Formula & Case & Functional & Remark & Charge state stable throughout the band gap of amorphous InGaZnO$_{4}$ [e] \\
\hline
substitutional hafnium (Hf_Ga) near the interface in an amorphous HfO$_{2}$-on-InGaZnO$_{4}$ stack, both layers amorphous & 2.9 Å into the amorphous InGaZnO4 from interface 1 & HSE & one site in one model; shallow levels aren't counted & 1 \\
Sn on Ga's site with added F near the interface of amorphous Al2O3 on amorphous InGaZnO4 & 6.9 Å into the amorphous InGaZnO4 from interface 1 & HISS & one site in one model; shallow levels aren't counted; includes a wider rearrangement of the stack & 0.00 \\
substitutional aluminum (Al_Ga) near the interface in an amorphous SiO$_{2}$-on-InGaZnO$_{4}$ stack, both layers amorphous & 2.6 Å into the amorphous InGaZnO4 from interface 1 & HSE & one site in one model; shallow levels aren't counted & 0.00 \\